Calculated properties

formula; symmetry; theory; average electron effective mass [m_e]
BaMgBiH; P4/nmm; DFT-PBEsol; 0.31
CsTlO₂; R3̄m; mTASK; 0.39